{"compound": "Sc-Pt-Zn compound ScPt2Zn3", "space_group": "P6/mmm, No. 191", "method": "HSEsol", "calculated band gap [eV]": 0.00}
{"compound": "Y4GaSi3 (yttrium gallium silicide)", "space_group": "Cm, No. 8", "method": "HSE06 hybrid DFT", "calculated band gap [eV]": 0.00}
{"compound": "Eu-Mg-In compound EuMg6In2", "space_group": "P4/mmm, No. 123", "method": "PBEsol+U", "calculated band gap [eV]": 0.00}
{"compound": "NaYO2 (sodium yttrium oxide)", "space_group": "P63/mmc, No. 194", "system": "+2% uniaxial strain parallel to [11-20]", "method": "BLYP", "calculated band gap [eV]": 3.73}
{"compound": "Bi2O2Se (bismuth oxyselenide)", "space_group": "I4/mmm, No. 139", "system": "+1.5% uniaxial strain parallel to [001]", "method": "HSE06 hybrid DFT", "calculated band gap [eV]": 1.21}
{"compound": "double perovskite Ba2ScNbO6", "space_group": "Fm-3m, No. 225", "system": "at 16 GPa", "method": "r2SCAN meta-GGA", "calculated band gap [eV]": 3.40}
{"compound": "Ca7MgSeSTe6", "space_group": "Pm, No. 6", "method": "HSE06 hybrid DFT", "calculated band gap [eV]": 3.07}
{"compound": "Zr2SSe2Te", "space_group": "Pm, No. 6", "system": "+2.4% uniaxial strain parallel to [001]", "method": "BEEF-vdW", "calculated band gap [eV]": 0.00}
{"compound": "Ir4SbAs3Se4", "space_group": "R3, No. 146", "method": "WC", "calculated band gap [eV]": 1.25}
{"compound": "MgCu2GeSe4", "space_group": "I-42m, No. 121", "system": "+3% axial strain along [001] at fixed cross-section", "method": "HSE06 hybrid DFT", "calculated band gap [eV]": 1.19}
{"compound": "ZrNb2ReS8", "space_group": "P3m1", "method": "PBEsol+SOC", "calculated band gap [eV]": 0.00}
{"compound": "V3CrB8 (vanadium chromium boride)", "space_group": "P6/mmm, No. 191", "method": "HSE06 hybrid DFT", "calculated band gap [eV]": 0.00}
{"compound": "rhombohedral perovskite potassium niobate", "system": "(0001) biaxial strain, ε = +2%", "method": "r2SCANh", "calculated band gap [eV]": 3.67}
{"compound": "wurtzite ZnS", "space_group": "P63mc", "system": "-1.2% uniaxial strain along [11-20]", "method": "HSE06 hybrid DFT", "calculated band gap [eV]": 3.27, "experiment": "unstrained ZnS (2H, P63mc): band gap 3.91 eV (2 K, gap at Gamma)"}
{"compound": "Mg-Al compound MgAl", "space_group": "Pm-3m, No. 221", "method": "GW (G0W0 from PBEsol)", "calculated band gap [eV]": 0.00, "experiment": "MgAl (phase not stated): band gap 0 eV (metallic, no gap)"}
{"compound": "Sc4GaN5", "space_group": "Immm", "method": "HSE06 hybrid DFT", "calculated band gap [eV]": 1.46}
{"compound": "Nb-Cr compound Nb5Cr", "space_group": "Cmmm, No. 65", "system": "(010) biaxial strain, ε = -1.2%", "method": "GGA-PBEsol", "calculated band gap [eV]": 0.00}
{"compound": "CdP2", "space_group": "Pna21", "method": "MS-PBEl", "calculated band gap [eV]": 1.77, "experiment": "CdP2 (phase not stated): band gap 1.93 eV (approximate)"}
{"compound": "Na2Mg2SbAs", "space_group": "P4/nmm, No. 129", "system": "2/2 SL", "method": "GGA-PBEsol", "calculated band gap [eV]": 0.81}
{"compound": "HfPtSi (hafnium platinum silicide)", "space_group": "F-43m, No. 216", "system": "-2% uniaxial strain parallel to [001]", "method": "PBE0", "calculated band gap [eV]": 2.39}
{"compound": "AgInSnTe4 (silver indium tin telluride)", "space_group": "I-4, No. 82", "method": "HSE06 hybrid DFT", "calculated band gap [eV]": 1.31}
{"compound": "Cr3WSb8 (chromium tungsten antimonide)", "space_group": "P422, No. 89", "system": "(110) biaxial strain, ε = -3.6%", "method": "r2SCAN+rVV10", "calculated band gap [eV]": 0.00}
{"compound": "CaMgSe2 (calcium magnesium selenide)", "space_group": "C2/m, No. 12", "method": "r2SCAN+D3(BJ)", "calculated band gap [eV]": 2.68}
{"compound": "B1 sodium fluoride", "method": "HSE06 hybrid DFT", "calculated band gap [eV]": 8.63, "experiment": "band gap 11.5 eV (approximate)"}